Crystal, Symmetry, Theory, Volume [Å³/atom]
Ca2Mn4As3P, P-3m1, r2SCAN+rVV10, 21